Computed values

Crystal  Symmetry  Case  Functional  1D u_rms(Ge) at 298 K (r2SCAN) [Å]
ScRuGe  P-62m  element: Ge  r2SCAN, harmonic  0.07